First-principles data

With PBEsol with a finer k-mesh on r2SCAN+rVV10 geometries, we obtain for a shorted capacitor of wurtzite Al0.67Sc0.33N (0001) between Ti-ended TiN(111) electrodes (8 cation planes thick, ordered alloy with zigzag chains of the rarer cation, rock-salt TiN strained to fit the film, abrupt single-domain model, with Ta in place of the metal of the electrode's first plane at its top interface, at the bottom electrode) (remark: the same calculation in r2SCAN+rVV10 missed its lab check; the electrode is strained by up to 5.6%; an electrode reconstructed; includes any change in the interface's bonding) a change in the electron barrier on polarization switching (pointing away from the electrode minus toward it) of -0.96 eV.